Compound; Case; Method; Remark; Result
amorphous SiO2 with a surface OH density of 4.1 nm⁻²; "band of the bend of OH bonded to Si (mixed with the Si-O stretch of OH bonded to Si; the lower in wavenumber of 2 such; 2 modes per cell) at the reacting site before the step O-H* + O-HfCl3* → (O)2HfCl2* + HCl (earlier: HfCl4 binds at O-H and loses Cl as HCl), supercell cross-section 1.5 nm²"; rev-vdW-DF2; "such values missed their lab check in r2SCAN+rVV10; one small patch, and a learned potential made the glass"; harmonic band position averaged over modes with intensities as weights 855 cm⁻¹
elementary step Ru(cyclo[CCHCHCHCHCH])(CHD)* → Ru(CHD)* + cyclo[CCHCHCHCHCH]* over Ru(10-11); chd: 1,3-cyclohexadiene; harmonic transition-state theory on rev-vdW-DF2; this method missed its lab check on barriers; "log10 kf(200 °C) in s⁻¹ 6.4; log10 kf(300 °C) in s⁻¹ 7.6; log10 kf(400 °C) in s⁻¹ 8.4; log10 of the reverse rate constant in s⁻¹ at 300 °C, per site at unit coverages 5.6"
initially bare amorphous InGaZnO4, after adsorbing 1.7 HCl per nm²; removal of one surface atom as ZnCl2(g), 1.16 nm² cell; r2SCAN+rVV10; "not checked against measurements; a rebuilt layer, which a real surface needn't reach; an upper bound; one patch of a glass that a learned potential made"; ΔE_removal at the most favorable site found, with any ligands drawn from the surface 3.57 eV
amorphous HfO2 with 6.7 OH per nm²; "reaction [C5H9O2]* + HfCp(NMe2)3 → NMe2* + [C5H9O2]Hf(C5H5)(NMe2)2* (HfCp(NMe2)3 = (cyclopentadienyl)tris(dimethylamido)hafnium) at a full inhibitor layer of pivalic acid (bound by tBuCOOH + OH* → C5H9O2* + H2O; 3.3 per nm²), 1.19 nm² cell, gas at 10 Pa"; transition-state theory on rev-vdW-DF2//r2SCAN+rVV10; "not checked against measurements; from a constrained structure, not a true saddle; one patch of a glass that a learned potential made; the final products' energy is unknown; with estimated vibrations"; "log10 of the net turnover frequency in s⁻¹ at 150 °C, neglecting competing reactions -37.8; log10 of the net turnover frequency in s⁻¹ at 250 °C, neglecting competing reactions -32.0; log10 of the net turnover frequency in s⁻¹ at 350 °C, neglecting competing reactions -28.0"